DFT results

crystal	space group	theory	remark	result
cerium iron oxide CeFeO₃	R3̄c, rhombohedral	MACE-MPA-0 (machine-learned potential)	without LO-TO splitting	highest optical phonon frequency at Γ 518 cm^-1
sodium copper vanadium sulfide NaCu₂VS₄	P4̄2m, tetragonal	MACE-MPA-0 (machine-learned potential)	-	ΔE_f -0.74 eV per atom